NbVO5 (Cm, #8), +6.75% shear strain between [010] and [100] by DFT-HSE06 -> computed band gap Eg 3.11 eV
ordered Mg2Sn0.5Si0.5O4 (F-43m, #216) by SevenNet-0 (machine-learned potential) (remark: without LO-TO splitting) -> maximum zone-center phonon frequency (no LO-TO splitting) 746 1/cm
Cs2CrCl4 (I4/mmm, #139) by DFT (LDA) -> magnetization M 0.57 μB/atom
LaSbIn2O6 (P-3m1, #164) by PBE0@PBE -> computed band gap Eg 2.39 eV
Pb4SeTe3 (R-3m) by DFT (LDA) -> computed band gap Eg 0.42 eV
Zr2Ge2PI (P4mm, #99) by PET-MAD-S 1.6 (machine-learned potential) (remark: without LO-TO splitting) -> maximum zone-center phonon frequency (no LO-TO splitting) 263 1/cm
ordered GeSe0.5S0.5 (P4/mmm, #123) by DFT-PBEsol -> formation enthalpy -0.25 eV per atom
Hg2SSe (P3m1) by PBEsol+D3 (remark: without LO-TO splitting) -> maximum zone-center phonon frequency (no LO-TO splitting) 290 1/cm
Zn5S4Se (R3m), -2.25% uniaxial strain along [11-20] by DFT-PBE -> CBM effective mass 0.15 mₑ
CoAl3 (P4/mmm, #123) by PET-OMat-S (machine-learned potential) -> C11 221.5 GPa, C12 83.71 GPa, C13 27.16 GPa, C33 156.7 GPa, C44 -19.68 GPa
Zn2SSe (P-4m2) by PET-OMAD-S (machine-learned potential) -> lowest optical phonon frequency at Γ (imaginary shown as negative) 78.06 1/cm
Mo2S3Te (P3m1), +1% uniaxial strain along [11-20], other dimensions held by rVV10 -> average nearest-neighbor distance ⟨dNN⟩ 2.497 Å, distance from molybdenum to the closest atom in its first coordination shell 2.437 Å, maximum first-shell bond length around molybdenum 2.745 Å